Simulation summary

[r2SCAN with spin–orbit coupling] orthorhombic InAgSe2 (remark: The undoped crystal's own electrons and holes change the coefficient by 10 μV/K or more up to 10¹⁸ per cm³ at 600 K and up to 10¹⁹ at 900 K, and the second set's often at heavier doping and lower temperature too. Those values, of which some even have their sign reversed, hang on the gap, and on giving electrons and holes the same relaxation time. r2SCAN usually makes a gap too narrow. HSE06 gives these bands a gap of 0.99 eV): Seebeck coefficient along c at zero doping and T = 300 K = -741 μV/K, Seebeck coefficient along c at zero doping and T = 600 K = -368 μV/K, Seebeck coefficient along c at zero doping and T = 900 K = -247 μV/K
[r2SCAN with spin–orbit coupling] delafossite GaCuO2 (remark: The undoped crystal's own electrons and holes change the coefficient by 10 μV/K or more up to 10¹⁸ per cm³ at 900 K, and the second set's often at heavier doping and lower temperature too. Those values hang on the gap, and on giving electrons and holes the same relaxation time. r2SCAN usually makes a gap too narrow. HSE06 gives these bands a gap of 2.43 eV): a-axis Seebeck coefficient α_a (undoped, T = 900 K) = -234 μV/K, Seebeck coefficient along c at zero doping and T = 900 K = -641 μV/K
[HSE06 with spin–orbit coupling] AuSb2S2 (space group P21/m): intrinsic S at room temperature = 2 μV/K, intrinsic S at 600 K = 3 μV/K, intrinsic S at 900 K = 5 μV/K
[r2SCAN with spin–orbit coupling] ZnCu2Sr2O2Se2 (space group I4/mmm) (remark: The undoped crystal's own electrons and holes change the coefficient by 10 μV/K or more up to 10¹⁸ per cm³ at 900 K, and the second set's often at heavier doping and lower temperature too. Those values hang on the gap, and on giving electrons and holes the same relaxation time. r2SCAN usually makes a gap too narrow. HSE06 gives these bands a gap of 1.86 eV): intrinsic S at 600 K = -689 μV/K, intrinsic S at 900 K = -454 μV/K